First-principles data

| compound | space group | method | orbital moment per Mn atom (M ∥ c) [μB] | μ_orb of Mn (spins ∥ a) [μB] |
|---|---|---|---|---|
| KMnF3 | Imma | r²SCAN + spin-orbit coupling | 0.002 | 0.002 |